Computed values

formula	space group	system	theory	remark	result
Mg2VO3	P-3m1	temperature: 300, mass of: V, mass: 24.3	Boltzmann equation in the hybrid HSE06, with V's mass set to 24.3	without scattering by spins	lattice thermal conductivity along b at 300 K by the Boltzmann equation in HSE06, with one element's mass changed 39.05 W/(m K); lattice thermal conductivity along c at 300 K by the Boltzmann equation in HSE06, with one element's mass changed 40.82 W/(m K)
SrV4O10	P-1	temperature: 300, mass of: Sr, mass: 300.0	Boltzmann equation in the hybrid HSE06, with Sr's mass set to 300	without scattering by spins	lattice thermal conductivity along b at 300 K by the Boltzmann equation in HSE06, with one element's mass changed 2.67 W/(m K); lattice thermal conductivity along c at 300 K by the Boltzmann equation in HSE06, with one element's mass changed 1.29 W/(m K)
Sc2GaTe	Cmcm	temperature: 300, grain: 20, mass of: Sc, mass: 167.3	Boltzmann equation in the hybrid HSE06, with Sc's mass set to 167.3	without scattering by electrons; metallic, and in good metals electrons carry most of the heat; the lattice part leaves out scattering by electrons, so may be too high	lattice thermal conductivity along b at 300 K by the Boltzmann equation in HSE06, with one element's mass changed 1.94 W/(m K); lattice thermal conductivity along c at 300 K by the Boltzmann equation in HSE06, with one element's mass changed 6.18 W/(m K); mean lattice thermal conductivity in grains of 20 nm at 300 K by the Boltzmann equation in HSE06, with one element's mass changed 1.98 W/(m K)
ordered HgSe0.25S0.75	R3m	temperature: 300, mass of: Hg, mass: 112.4	Boltzmann equation in the hybrid HSE06, with Hg's mass set to 112.4	without scattering by electrons; metallic, and in good metals electrons carry most of the heat; the lattice part leaves out scattering by electrons, so may be too high	lattice thermal conductivity along b at 300 K by the Boltzmann equation in HSE06, with one element's mass changed 1.49 W/(m K); lattice thermal conductivity along c at 300 K by the Boltzmann equation in HSE06, with one element's mass changed 1.66 W/(m K)
La4AuTe3	Cmmm	temperature: 300, mass of: Te, mass: 24.3	Boltzmann equation in the hybrid HSE06, with Te's mass set to 24.3	without scattering by electrons or spins, k-mesh untested; metallic, and in good metals electrons carry most of the heat; the lattice part leaves out scattering by electrons, so may be too high	lattice thermal conductivity along b at 300 K by the Boltzmann equation in HSE06, with one element's mass changed 9.72 W/(m K); lattice thermal conductivity along c at 300 K by the Boltzmann equation in HSE06, with one element's mass changed 11.27 W/(m K)